DFT results

evGW@r2SCAN run on Ag2CdO4 (I41/a) finished: theoretical band gap = 2.14 eV